DFT results

amorphous Si₃N₄ with F and NH surface densities of 4.3 and 4.3 nm⁻², respectively, etch step (*N)2SiF2 + HF(g) → (*N)SiF3 + *NH (HF breaking the Si-N back bond; once the site has reacted with 1 HF), at the Si that starts bonded to F at 1.58, F at 1.58, N at 1.72 and N at 1.74 Å, whose 1.72 Å bond breaks, 1.16 nm² cell
functional: r2SCAN+rVV10
remark: one patch of a glass that a learned potential made; one site of one small amorphous model; the surface is metastable, as it has a lower form
highest occupied level of the slab relative to the vacuum level before reaction: -6.28 eV
vacuum-aligned LUMO level of the starting slab: -2.10 eV
dipole change Δμ per cell along the outward surface normal (TS minus starting surface): -0.20 e Å
Hirshfeld partial charge on the reacting nitrogen in the transition state: -0.29 e

isolated Ar⁰–Hg⁰ atom pair, lowest electronic state found, relative to the separate atoms
functional: scalar-relativistic r2SCAN
remark: not checked against measurements
V(r = 0.7 Å): 677.2 eV
V(r = 0.8 Å): 408.1 eV
V(r = 0.9 Å): 253.4 eV
V(r = 1 Å): 163.0 eV
V(r = 1.1 Å): 107.9 eV
V(r = 1.2 Å): 72.82 eV